First-principles data

* rubidium cerium sulfide (RbCe₂S₄) (Pnma, #62): r2SCAN+rVV10 rubidium 4p occupation number per atom 6.0, normalized first moment of the occupied Rb 4p projected density of states about E_F -10.58 eV, cerium 5d occupation number per atom 1.9, cerium 4f occupation number per atom 1.1, normalized first moment of the occupied Ce 4f projected density of states about E_F -0.91 eV, sulfur 3p occupation number per atom 4.7
* Ta₂O₉Te₂ (P2₁/c, #14), native O interstitial (Oᵢ): r2SCAN with HSE06 band edges (remark: further charges may be stable) classical CC-diagram barrier to nonradiative electron trapping by a defect of charge +1 0.09 eV
* europium platinum boride (Eu₃Pt₇B₂) (R3̄m, #166): r²SCAN CIELAB b* (+ yellow, − blue) 4
* SrNiN (P4/mmm): r²SCAN nickel 3d occupation number per atom 8.6, normalized first moment of the occupied Ni 3d projected density of states about E_F -2.17 eV, nitrogen 2p occupation number per atom 4.5, normalized first moment of the occupied N 2p projected density of states about E_F -3.86 eV
* amorphous Ga12Se53S35: r2SCAN with HSE06's shift calculated Tauc gap energy E_T 1.647 eV
* intermetallic Ba₂IrAu (P2₁/m, #11), 193Ir Mössbauer parameters: r²SCAN Ir Mössbauer ΔE_Q 1.15 mm/s, electric field gradient V_zz at Ir 7.42 ×10²¹ V/m², electric field gradient asymmetry η at the iridium nucleus 0.15
* intermetallic BaPt₂Ga (R3̄m, #166): r²SCAN electric field gradient V_zz at Pt 21.6 ×10²¹ V/m², electric field gradient asymmetry η at the platinum nucleus 0.00
* Ti4NiPd (P4/mmm): r²SCAN energy width ΔE of the hyperbolic window 0.00 eV